Calculated properties

According to r2SCAN, SrPtP$_2$ [#10] has a states at the Fermi level of 0.080 per eV per atom.
At the r2SCAN+U level, Ti$_2$TaO$_6$ [#102] shows a field gradient Vzz (Ta) of -9.81 ×10²¹ V/m², a field gradient's asymmetry (Ta) of 0.78, a quadrupole coupling size (Ta) of 752 MHz and a highest NQR line (Ta) of 151 MHz.
At the r2SCAN level, Y$_2$AlSn$_2$ [#71] shows a mean interband ε2 from 800 to 2500 nm of 21.
According to HSE06, NaIn$_3$Cr$_2$Cl$_9$ [#12] has a computed least direct gap of 0.52 eV.